Computed values

At the r2SCAN+rVV10 level, a film of CoSi(100) on Ag(100) shows a W_sep of 2.19 J m⁻², a shortest nearest-neighbor distance across the interface of 2.45 angstrom and a contact potential of 0.28 eV.